{"compound": "AgGa6Sn", "space_group": "P-1", "method": "DFT (r2SCAN)", "DOS(EF) (with SOC) [per eV per atom]": 0.36}
{"compound": "ScHfAu", "space_group": "C2/m", "method": "DFT (r2SCAN)", "DOS(EF) (with SOC) [per eV per atom]": 0.72}
{"compound": "CaPtGa2Al", "space_group": "Imm2", "method": "DFT (r2SCAN)", "DOS(EF) (with SOC) [per eV per atom]": 0.36}
{"compound": "Ag2InSnCl8", "space_group": "P2/m", "method": "r2SCAN+rVV10", "DOS(EF) (with SOC) [per eV per atom]": 0.27}
{"compound": "SrCaPtAg", "space_group": "F-43m", "method": "DFT (r2SCAN)", "DOS(EF) (with SOC) [per eV per atom]": 0.56}
{"compound": "Ru5Pt", "space_group": "Amm2", "method": "DFT (r2SCAN)", "DOS(EF) (with SOC) [per eV per atom]": 0.75, "cohesive energy including spin-orbit coupling [eV/atom]": 5.94}
{"compound": "Hf7Co2Sn2", "space_group": "Imm2", "method": "DFT (r2SCAN)", "DOS(EF) (with SOC) [per eV per atom]": 0.80}
{"compound": "CoPt4Be", "space_group": "P4/mmm", "method": "DFT (r2SCAN)", "DOS(EF) (with SOC) [per eV per atom]": 0.59, "cohesive energy including spin-orbit coupling [eV/atom]": 5.18}